{"formula": "Ti-O bond breaking by HF(aq) in TiO2 modeled as a Ti(OH)3-OTi(OH)3 cluster", "case": "2 extra explicit H2O, [etchant] = 1 M, incoming ligand coordinates to the metal first", "xc": "ωB97M-V/SMD//B3LYP-D4", "remark": "this method missed its lab check; includes the metal's uptake of water; the metal may hold too few waters; forms with a further bridge, which can be much lower, were left out", "electronic energy of the reactant complex relative to the separated reactants [kJ/mol]": -72.3, "electronic energy of the first transition state relative to the separated reactants (Ti-F forms) [kJ/mol]": -58.1, "electronic energy of the intermediate relative to the separated reactants (with the bond whole and a new group other than water on the metal) [kJ/mol]": -105.2, "electronic energy of the second transition state relative to the separated reactants (Ti-O breaks) [kJ/mol]": -69.3, "electronic energy of the product complex relative to the separated reactants [kJ/mol]": -76.6}
{"formula": "a-GaZnO (Ga:Zn = 1:5)", "case": "O atom (bonded to 1 Ga and 3 Zn; 2.76 Å from the defect) at interstitial H (charge -1; as a hydroxyl; nearest metals Zn at 2.3 Å, Zn at 2.3 Å, Ga at 2.4 Å, Zn at 2.4 Å and Zn at 2.6 Å)", "xc": "LAK on r²SCAN geometries", "remark": "such values missed their lab check; a learned potential made the glass; it may ionize in a larger cell; metals trap two of the electrons, and in HSE06 such forms are almost never as stable as charge +1", "quadrupole coupling C_Q of ¹⁷O [MHz]": -2.08}
{"formula": "hafnium orthosilicate", "sg": "I41/amd", "case": "pair made of a P-on-Si substitution and an O vacancy, charge 0, spin 1/2, about Cs symmetry, nucleus: Hf with 7 O at 2.11 to 2.28 Å, 3.58 Å from the atom with the most spin", "xc": "HSE06 hybrid DFT", "remark": "hardly checked against measurements for such a metal; this charge is never the stable one; the orbital term is left out, and may be large; the isotropic part lacks core polarization", "isotropic ¹⁷⁷Hf hyperfine coupling a [MHz]": 76.5, "axial ¹⁷⁷Hf hyperfine coupling b (A∥ = a + 2b) [MHz]": 7.30}
{"formula": "nickel monoaluminide", "sg": "Pm-3m", "case": "under [100] uniaxial compressive stress", "xc": "r2SCAN meta-GGA", "remark": "past the first instability in r2SCAN", "lowest phonon frequency (over a small supercell's wavevectors without the translations, negative if imaginary, at 10% compressive strain) [THz]": -0.74}